Calculated properties

1. hexagonal LaCeH2I4 (space group P-6m2): r2SCAN+rVV10 net spin moment 0.12 μB per atom
2. LaTaSn (space group P4/nmm): DFT (r2SCAN) average net Bader charge per La atom 1.18 e, average net Bader charge per Ta atom 0.31 e, average net Bader charge per Sn atom -1.48 e
3. rhombohedral BaNi2(PO4)2 (space group R-3): r2SCAN+U bulk/shear modulus ratio 1.54, longitudinal speed of sound 5.70 km s⁻¹, transverse wave speed cT 3.36 km s⁻¹, average speed of sound 3.73 km s⁻¹, θD 485 K, glass limit of κ_lat 1.3 W m-1 K-1
4. LaY8 (space group Fmm2): DFT (r2SCAN) μ_0M_s 0.077 T, DOS spin polarization at EF 43 %
5. orthorhombic ZnCoCl4 (space group C2221): r2SCAN+U+rVV10 a-axis electron effective mass 6.5 mₑ, me* along b 7.6 mₑ, effective electron mass in the c direction 15 mₑ
6. BaLaCoO4 (space group Cm): r2SCAN+U (remark: metallic, and in good metals electrons carry most of the heat) bulk/shear modulus ratio 2.21, longitudinal speed of sound 5.56 km s⁻¹, transverse wave speed cT 2.95 km s⁻¹, average speed of sound 3.30 km s⁻¹, θD 407 K, glass limit of κ_lat 1.1 W m-1 K-1
7. orthorhombic ScZrNi2 (space group Amm2): DFT (r2SCAN) average Bader volume of Sc 11.1 Å^3, average Bader volume of Zr 15.3 Å^3, average Bader volume of Ni 19.6 Å^3
8. hexagonal EuCo2Al9 (space group P6/mmm): DFT (r2SCAN) volume-normalised absorption cross-section of a small spherical particle in water over 400–700 nm 10 μm²/μm³, volume-normalised absorption cross-section of a small spherical particle in water over 700–1350 nm 3.1 μm²/μm³
9. PtB (space group R-3m): DFT (r2SCAN) total DOS at the Fermi energy calculated with SOC 0.16 per eV per atom, atomisation energy per atom including spin-orbit effects 5.86 eV per atom
10. tetragonal YPt9Al2 (space group P4/mmm): DFT (r2SCAN) EFG Vzz (Y) 0.58 ×10²¹ V/m², EFG asymmetry parameter η at the Y site 0.00, EFG Vzz (Al) -0.24 ×10²¹ V/m², EFG asymmetry parameter η at the Al site 0.00, Al quadrupolar coupling constant CQ (absolute value) 0.844 MHz, Al NQR frequency ν_NQR (highest line) 0.253 MHz
11. monoclinic C2H12Fe2N2O10P2 (space group P21/c): r2SCAN+U+rVV10 AFM ordering temperature (TN) 23 K, mean-field estimate of the ordering temperature 59 K, Curie-Weiss temperature θCW -64 K, bandwidth of spin-wave excitations 6.1 meV, largest spin-wave velocity 2.7 km s⁻¹
12. rhombohedral Ca2Y2Rh3 (space group R-3m): DFT (r2SCAN) dNN(Y–Rh) 2.86 Å, dNN(Ca–Rh) 3.03 Å
13. MgPd5Ga (space group P4/mmm): DFT (r2SCAN) E_form -0.48 eV per atom
14. tetragonal ZrCrAl5 (space group P4/mmm): DFT (r2SCAN) Cr quadrupolar coupling constant CQ (absolute value) 2.22 MHz, Cr NQR frequency ν_NQR (highest line) 1.11 MHz
15. monoclinic MgV2Br6 (space group C2/m): r2SCAN+U+rVV10 net spin moment 0.00 μB per atom
16. tetragonal Sc5PdAu4 (space group P4/mmm): DFT (r2SCAN) resistivity × MFP, worst axis 13.1 ×10⁻¹⁶ Ω m²
17. CaOsSi (space group P4/nmm): DFT (r2SCAN) average net Bader charge per Ca atom 1.35 e, average net Bader charge per Os atom -1.49 e, average net Bader charge per Si atom 0.14 e
18. monoclinic Mg4Pd2Sn5 (space group P2/m): DFT (r2SCAN) optical dielectric constant (real part, 633 nm) -22, Im(ε) at 633 nm 23
19. rhombohedral BaMg2Ag4Zn (space group R-3m): DFT (r2SCAN) absorptive part of the interband relative permittivity at 0.5 eV 66, absorptive part of the interband relative permittivity at 0.75 eV 42, absorptive part of the interband relative permittivity at 1 eV 33, absorptive part of the interband relative permittivity at 1.25 eV 32, absorptive part of the interband relative permittivity at 1.5 eV 25, absorptive part of the interband relative permittivity at 2 eV 11
20. tetragonal Ba2CaAu4Ge3 (space group P-4m2): DFT (r2SCAN) absorptive part of the interband relative permittivity at 0.5 eV 57, absorptive part of the interband relative permittivity at 0.75 eV 39, absorptive part of the interband relative permittivity at 1 eV 25, absorptive part of the interband relative permittivity at 1.25 eV 17, absorptive part of the interband relative permittivity at 1.5 eV 14, absorptive part of the interband relative permittivity at 2 eV 20
21. monoclinic Ba3Zn2Si2 (space group C2/m): DFT (r2SCAN) calculated band gap 0.00 eV
22. trigonal Pu(HPO3)2 (space group P-3m1): r2SCAN+rVV10 net spin moment 0.00 μB per atom
23. monoclinic Zr2VTe4 (space group C2/m): r2SCAN+rVV10 volume per atom 26.1 Å³ per atom
24. monoclinic La3Y3Al22 (space group Cm): DFT (r2SCAN) calculated band gap 0.00 eV
25. orthorhombic SrAgScSe3 (space group Pnma): DFT (r2SCAN) E_form -1.64 eV per atom
26. FeCoAl2 (space group Pmma): DFT (r2SCAN) g(EF) 0.47 per eV per atom
27. rhombohedral BaZrO3 (space group R-3): DFT (r2SCAN) electron effective mass 0.70 mₑ
28. Hf3Zr3In2 (space group Pmmm): DFT (r2SCAN) elastic constant C44 80.9 GPa, elastic constant C55 85.4 GPa, elastic constant C66 75.4 GPa
29. orthorhombic Pt5Ga3 (space group Pbam): DFT (r2SCAN) volume-normalised absorption cross-section of a small spherical particle in water over 400–700 nm 15 μm²/μm³, volume-normalised absorption cross-section of a small spherical particle in water over 700–1350 nm 3.2 μm²/μm³
30. monoclinic Sc5NbGa6 (space group C2/m): DFT (r2SCAN) g(EF) 0.56 per eV per atom
31. trigonal LiTlRuCl6 (space group P312): r2SCAN+rVV10 shifted to the HSE06 gap ordinary refractive index at 589 nm 2.03, n (E ∥ c, λ = 589 nm) 3.47
32. Ca3Pt4Zn4 (space group Immm): DFT (r2SCAN) reflectivity (450 nm) 55 %, reflectivity (550 nm) 53 %, reflectivity (633 nm) 59 %, reflectivity (650 nm) 60 %